Within r²SCAN, Ga2B2AsP3 in #6 (remark: without LO-TO splitting) is found to have a top zone-centre optical mode of 709 cm^-1.

CuSnAsTe in R3m was studied in HSE06 (remark: without LO-TO splitting), where its top zone-centre optical mode equals 224 cm^-1.